Computed values

r²SCAN+rVV10 predicts that one NH3 molecule in Si44N62H26 supercell representing amorphous SiN:H with 20 at% H (at the bottleneck of one simulation cell, within a ring of 6 Si and 6 N, centered 0.63 Å from the nearest atom of the unperturbed glass, shortest contact H···N 1.76 Å) (remark: the glass is a bond-switching model; for the intact gas, which may also react with the glass) has a hop length of 2.3 Å, a largest net host-atom displacement for the hop across the barrier of 1.2 Å, an E_m of that single hop from its higher-energy site (coarser settings) of 0.05 eV and an energy barrier for that single jump from its lower-energy side at coarser settings of 1.36 eV. r²SCAN+rVV10 gives one H2 molecule in amorphous hydrogenated silicon carbonitride (a-SiCN:H) containing 21 at.% hydrogen (Si46N32C26H28 model) (one simulation cell's bottleneck, Si6C3N3 ring, centered 1.46 Å from the closest atom of the pristine glass, closest contact H···H = 1.81 Å) (remark: the glass is a bond-switching model; for the intact gas, which may also react with the glass) a hop length of 2.7 Å, a largest net host-atom displacement for the hop across the barrier of 0.4 Å, an E_m of that single hop from its higher-energy site (coarser settings) of 0.66 eV and an energy barrier for that single jump from its lower-energy side at coarser settings of 0.67 eV. r²SCAN+rVV10 gives one N2 molecule in porous organosilicate glass (SiCOH) with two methyl groups to three Si (modelled as Si27C18O45H54) (at one cell's bottleneck, centred 2.87 Å from the nearest atom of the undisturbed glass, closest contact N to H 2.90 Å) (remark: the glass is a bond-switching model; a lower path may be missing; the top is approximate, as no saddle converged) a hop length of 3.8 Å, a largest net host-atom displacement for the hop across the barrier of 0.4 Å, an E_m of that single hop from its higher-energy site (coarser settings) of 0.02 eV and an energy barrier for that single jump from its lower-energy side at coarser settings of 0.03 eV. r²SCAN+rVV10 predicts that one Kr atom in SiOCN glass (H atomic fraction 11%, model stoichiometry Si40O40N18C10H14) (one cell's bottleneck, ring composition 8 Si, 1 C, 2 N, 5 O, center 2.12 Å from the nearest unperturbed host atom, shortest guest–host distance 2.40 Å (Kr–H)) (remark: the glass is a bond-switching model) has a hop length of 4.9 Å, a largest net host-atom displacement for the hop across the barrier of 0.1 Å, an E_m of that single hop from its higher-energy site (coarser settings) of 0.95 eV and an energy barrier for that single jump from its lower-energy side at coarser settings of 1.00 eV. r²SCAN+rVV10 predicts that one CO molecule in low-density SiO2 glass (at the bottleneck of one simulation cell, within a ring of 9 Si and 9 O, centered 2.88 Å from the nearest atom of the unperturbed glass, shortest contact C···O 2.85 Å) (remark: the glass is a bond-switching model) has a hop length of 5.0 Å, a largest net host-atom displacement for the hop across the barrier of 0.1 Å, an E_m of that single hop from its higher-energy site (coarser settings) of 0.07 eV and an energy barrier for that single jump from its lower-energy side at coarser settings of 0.12 eV. r²SCAN+rVV10 gives one NH3 molecule in hydrogenated a-C containing 36 atom % H (C96H54 supercell) (one simulation cell's bottleneck, ring of 21 C atoms, centered 1.25 Å from the closest atom of the pristine glass, closest contact H···H = 1.65 Å) (remark: the glass is a bond-switching model; for the intact gas, which may also react with the glass) a hop length of 5.0 Å, a largest net host-atom displacement for the hop across the barrier of 0.3 Å, an E_m of that single hop from its higher-energy site (coarser settings) of 1.26 eV and an energy barrier for that single jump from its lower-energy side at coarser settings of 1.91 eV. r²SCAN+rVV10 gives one Ar atom in amorphous HfSiO4 network (passing through a ring of 4 Hf, 2 Si and 6 O at one periodic cell's bottleneck, centred 2.01 Å from the nearest atom of the undisturbed structure, closest contact 2.61 Å between Ar of the gas and O of the glass) (remark: a learned potential made the glass; the top is approximate, as no saddle converged) a hop length of 5.1 Å, a largest net host-atom displacement for the hop across the barrier of 0.3 Å, an E_m of that single hop from its higher-energy site (coarser settings) of 0.80 eV and an energy barrier for that single jump from its lower-energy side at coarser settings of 1.15 eV. r²SCAN+rVV10 gives one Ne atom in amorphous Si4O5N2 network (bottleneck of one supercell, Si7N2O5 ring, centered 2.11 Å from the nearest atom of the pristine host, shortest guest–host distance 2.31 Å for Ne···N) (remark: a learned potential made the glass; the barrier is only a lower bound for its path; the top is approximate, as no saddle converged) a hop length of 4.6 Å, a largest net host-atom displacement for the hop across the barrier of 0.5 Å, an E_m of that single hop from its higher-energy site (coarser settings) of 0.01 eV and an energy barrier for that single jump from its lower-energy side at coarser settings of 1.11 eV.